{"compound": "(110) face of bare niobium", "system": "ordered monolayer of the phosphonic acid C4H11O3P (R-PO(OH)2 → RPO3H* + ½ H2, R = butyl), molecules packed at 3.72 per nm², 2 to a cell", "method": "rev-vdW-DF2", "remark": "not checked against measurements", "reaction energy per molecule (from the uncoated surface and the gas, negative if favourable) [eV]": -3.35, "reaction energy per area (from the uncoated surface and the gas, negative if favourable) [eV/nm²]": -12.5, "work function of the uncoated surface [eV]": 4.70}
{"compound": "amorphous InZnO_x (In/Zn = 1/1)", "system": "O atom (bonded to 3 In and 2 Zn at 2.06 to 2.29 Å), defect-free quenched configuration #6", "method": "r²SCAN with semicore states", "remark": "such values missed their lab check; a learned potential made the glass", "quadrupole coupling C_Q of ¹⁷O [MHz]": 1.23}
{"compound": "polar orthorhombic Pca21 phase of ZrO2 in which aluminum replaces 6.25% of the cations, filling consecutive cation planes normal to c one at a time, and 1.56% of the oxygen atoms are removed for charge balance", "system": "fully relaxed Zr30Al2O63 supercell, single-domain, x_1 along the long axis and x_3 along P, with P referenced to fluorite", "method": "HSE06", "remark": "not checked against measurements", "piezoelectric constant e33 [C/m²]": -1.44, "piezoelectric constant e31 [C/m²]": -2.40, "piezoelectric constant e32 [C/m²]": -1.71, "piezoelectric constant e15 [C/m²]": -0.38, "piezoelectric constant e24 [C/m²]": 0.58}
{"compound": "alpha-aluminium oxide", "space_group": "R-3c, rhombohedral", "system": "N in an interstitial position, [defect] = 1×10²⁰ cm⁻³, q = +3, ignoring scattering from mobile carriers", "method": "HSE06 (partly with r²SCAN force constants) + T-matrix and Boltzmann transport", "remark": "the same calculation in r2SCAN missed its lab check on dopants that give free carriers; the defect's scattering is probably a little low", "lattice thermal conductivity at 300 K (perpendicular to c) [W/(m K)]": 26.2, "lattice thermal conductivity at 300 K (along c) [W/(m K)]": 27.9}
{"compound": "Ge (germanium)", "space_group": "Fd-3m, cubic", "system": "Ga on Ge's site at the 90° Shockley partial, Burgers vector 1/6⟨112⟩, line along ⟨110⟩, glide plane (111), core structure: glide set, with the single-period reconstruction, one defect per 16.1 Å of line", "method": "r2SCAN", "remark": "this method missed its lab check in Si", "binding energy to the dislocation (positive if they attract, charge -1) [eV]": 0.22}
{"compound": "gas-phase dissociation La(NH2)(OiPr)2⁺ → La(NH2)(OiPr) + OiPr⁺ (rearranged)", "method": "ωB97M-V//ωB97X-D3(BJ)", "remark": "not checked against measurements", "dissociation energy at 0 K [eV]": 2.95}
{"compound": "L1₂ Al3Sc Σ3 (112)[1-10] symmetric tilt grain boundary with Co replacing Sc", "system": "1.22 at/nm² of solute", "method": "PBEsol", "remark": "the functionals differ on the solute's moment", "magnetic moment of the Co solute [μB]": 0.00}
{"compound": "single Ni adatom at a triangular-microfacet step edge (B step) on the (111) face of Al", "method": "transition-state theory on PBEsol with r²SCAN+rVV10's prefactor", "remark": "the same calculation in r2SCAN+rVV10 missed its lab check on barriers; the adatom is metastable, as it's lower once it enters or rearranges the surface; only a scale, as the barrier is under 3 kT", "rate per path of hopping on the terrace (400 °C) [s⁻¹]": 2.1e+11}
{"compound": "a-InGaZnO4 (low density, 5.53 g/cc)", "system": "O atom (of a hydroxyl; neighbours Zn at 1.96 Å (which has 5 O), Zn at 2.11 Å (5 O), In at 2.26 Å (5 O); H at 0.974 Å; 0.97 Å from the defect) at interstitial H (charge +1; as a hydroxyl; nearest metals Zn at 2.3 Å, Zn at 2.4 Å, In at 2.5 Å, Ga at 2.7 Å and Ga at 3.4 Å)", "method": "r²SCAN with half a core hole", "remark": "such values missed their lab check; a learned potential made the glass", "shift of the onset of the O K-edge absorption (relative to the same atom without the defect) [eV]": 2.48, "shift of the centroid of the O K-edge absorption (relative to the same atom without the defect) [eV]": 1.41}
{"compound": "La-doped polar orthorhombic HfO2 (Pca2₁) with La on 12.5% of cation sites, compensating vacancies on 3.12% of O sites, and the dopants filling adjacent cation planes normal to b in turn", "system": "stress: 0, cell: Hf28La4O62, polarization reversal path: lowest found without constraints, formula units switched: 32", "method": "PBEsol", "remark": "not checked against measurements", "switching barrier [meV per formula unit]": 48.4}
{"compound": "the gas-phase ligand exchange VCl4 + AlI3 → VCl3I + AlClI2", "method": "r²SCAN-D4 on a saddle from the learned potential OrbMol-v2", "remark": "not checked against measurements; DFT didn't confirm this saddle", "transition-state electronic energy relative to the separated reactants (doublet path) [kJ/mol]": -44.1}
{"compound": "rutile germanium oxide", "space_group": "P42/mnm, tetragonal", "system": "Nb at the Ge position", "method": "DD-RSH-CAM", "remark": "this method missed its lab check on levels", "emission width at 300 K (hole capture at charge 0) [eV]": 0.70}